r2SCAN predicts that the Rb-Au-Sn compound Rb4Au7Sn2 (R-3m) has a magnetic moment per atom of 0.0 μB/atom. r2SCANh gives LiSrP (P-6m2) a computed energy gap of 1.6 eV. HSE06 gives lithium zinc oxide (Li2ZnO2) (Fdd2) a formation enthalpy of -1.7 eV per atom. r2SCAN predicts that CaBiO2Br (I4mm) has a ρ of 6.06 g/cm^3, an E_hull (compound itself excluded from the hull) of 11 meV per atom and a cohesive energy per atom of 4.37 eV per atom.